Q: What does r2SCAN+rVV10 give for NH3 on an initially clean TiO2(001) surface, anatase polymorph (coverage 0.78 per nm², intact) (remark: the real surface's reconstruction is left out; a bond of the surface opens)?
A: The adsorption energy (negative if bound) is -1.75 eV.